GGA-PBEsol run on NbFe4Rh in F-43m, Mn substituting for Nb, 1 in 4 (remark: doubtful) finished: lattice constant a = 6.599 Å, mean distance from the doped site to its 16 nearest neighbours = 2.739 Å, change in volume per atom = -1.106 %